Crystal & Theory & Remark & E$_{c}$ − E$_{F}$ at the interface [eV] & E$_{F}$ − E$_{v}$ at the interface [eV] \\
\hline
Pnma SrRuO3(100) on F-43m ZnS(110), fit 2 & r2SCAN+rVV10 with HSE06 band edges & this method failed a lab check: a barrier's change between two metals on one substrate & 1.62 & 1.79 \\
film of K on SiGe(001) & r2SCAN with HSE06 band edges & - & 0.924 & 0.110 \\
film of Mo$_{3}$Si(100) (Pm$\bar{3}$n) on AlN(10$\bar{1}$0) (P6$_{3}$mc) & r2SCAN+rVV10 with HSE06 band edges & this method failed a lab check: a barrier's change between two metals on one substrate & 2.56 & 3.08 \\
film of Hf$_{3}$AlN(021) (Cmcm) on MgO(100) (Fm$\bar{3}$m) & r2SCAN+rVV10 with HSE06 band edges & this method failed a lab check: a barrier's change between two metals on one substrate & 2.14 & 4.55 \\
film of Cr(110) (Im$\bar{3}$m) on MgAl$_{2}$O$_{4}$(110) (Fd$\bar{3}$m) & r2SCAN+rVV10 with HSE06 band edges & this method failed a lab check: a barrier's change between two metals on one substrate & 3.06 & 4.21 \\
film of TiW(110) (Fd$\bar{3}$m) [bcc (110)] on ZnSe(110) (F$\bar{4}$3m) & r2SCAN+rVV10 with HSE06 band edges & this method failed a lab check: a barrier's change between two metals on one substrate & 0.336 & 2.01 \\
single-layer Sb$_{2}$Te$_{3}$ contacted by IrTe$_{2}$ & r2SCAN+rVV10 with HSE06 band edges & this method failed a lab check: a barrier's change between two contacts, against spectra & 0.229 & 0.505 \\
film of Ni$_{3}$Si on SiGe(001) & r2SCAN with HSE06 band edges & - & 0.741 & 0.293 \\
P213 PtAl(111) on F-43m BAs(111)A, fit 4 & r2SCAN+rVV10 with HSE06 band edges & this method failed a lab check: a barrier's change between two metals on one substrate & 1.43 & 0.320 \\
Y on GaP(001) & r2SCAN with HSE06 band edges & this method failed a lab check: a barrier's change between two contacts on one III–V crystal; this method failed a lab check: a barrier's change between two nitrides or other such compounds on Si or Ge & 0.790 & 1.44 \\
monolayer MoSSe (Se side down) on Ca2N & r2SCAN+rVV10 with HSE06 band edges & this method failed a lab check: a barrier's change between two contacts, against spectra & 0.415 & 1.53 \\
film of LaPb$_{3}$(111) (Pm$\bar{3}$m) on Ge(111) (Fd$\bar{3}$m) & r2SCAN+rVV10 with HSE06 band edges & this method failed a lab check: a barrier's change between two metals on one substrate & 0.541 & 0.130 \\